First-principles data

| Crystal | Symmetry | Case | Theory | Remark | Formation enthalpy [eV] |
|---|---|---|---|---|---|
| PdCuSn<sub>2</sub> | P-3m1 | neutral tin antisite on the palladium site (Sn<sub>Pd</sub>), 36-atom cell, from the pure elements | HSE | doubtful: it includes the strain energy of another functional's geometry | 2.22 |
| LaNbSi<sub>3</sub> | P6<sub>3</sub>/mmc | neutral niobium vacancy (V<sub>Nb</sub>), 30-atom cell, from the pure elements | r²SCAN | - | 3.25 |
| Ge<sub>7</sub>Si<sub>4</sub>C<sub>3</sub> | R3m | neutral germanium vacancy (V<sub>Ge</sub>) (site 2 of 7), 42-atom cell, from the pure elements | PET-OMAD-S (machine-learned potential) | - | 0.73 |
| Pd<sub>3</sub>SbO<sub>8</sub> | R-3m | neutral antimony antisite on the palladium site (Sb<sub>Pd</sub>), 24-atom cell, from the pure elements | OFR2 | doubtful: it includes the strain energy of another functional's geometry | -2.08 |
| HgZn<sub>2</sub>S<sub>3</sub> | R3 | neutral zinc vacancy (V<sub>Zn</sub>) (site 2 of 2), 24-atom cell, from the pure elements | PET-MAD-S 1.6 (machine-learned potential) | - | 4.17 |
| La<sub>2</sub>Pd<sub>3</sub>AgP<sub>4</sub> | P-4m2 | neutral palladium antisite on the silver site (Pd<sub>Ag</sub>), 40-atom cell, from the pure elements | PET-OMAD-S (machine-learned potential) | - | -1.02 |
| YScPd2 | Fm-3m | neutral Sc vacancy, 32-atom cell, from the pure elements | GGA-PBEsol | - | 1.73 |
| Sr2PdAg | P21/m | neutral O interstitial, 32-atom cell, from the pure elements | BEEF-vdW | doubtful: it includes the strain energy of another functional's geometry | -4.05 |
| Ga<sub>6</sub>Al<sub>2</sub>P<sub>3</sub>As<sub>5</sub> | Pm | neutral phosphorus antisite on the arsenic site (P<sub>As</sub>) (site 2 of 5), 32-atom cell, from the pure elements | vdW-DF-cx | doubtful: it includes the strain energy of another functional's geometry | -0.22 |
| InGa<sub>3</sub>S<sub>4</sub> | R3m | neutral sulfur vacancy (V<sub>S</sub>) (site 1 of 4), 32-atom cell, from the pure elements | HSE06+D3(BJ) | doubtful: it includes the strain energy of another functional's geometry | 3.89 |
| HfRh3Ge2 | P63/mmc | neutral Rh interstitial, 36-atom cell, from the pure elements | GGA-PBEsol | - | 1.95 |
| TaNb4Si3 | C2/c | neutral Nb-on-Ta antisite, 32-atom cell, from the pure elements | GGA-PBEsol | - | -0.11 |
| WTi2SiC4 | Pm | neutral Si interstitial, 32-atom cell, from the pure elements | PET-OMAD-S (machine-learned potential) | - | 0.42 |
| SrRu<sub>2</sub>IrGa<sub>4</sub> | R-3m | neutral iridium vacancy (V<sub>Ir</sub>), 32-atom cell, from the pure elements | GGA-PBEsol | - | 0.89 |
| ScZnCrO<sub>4</sub> | Imma | neutral chromium antisite on the scandium site (Cr<sub>Sc</sub>), 28-atom cell, from the pure elements | r2SCAN+rVV10 | - | 3.24 |
| HfWZn<sub>4</sub> | F-43m | neutral zinc antisite on the tungsten site (Zn<sub>W</sub>), 24-atom cell, from the pure elements | r²SCAN | - | -0.44 |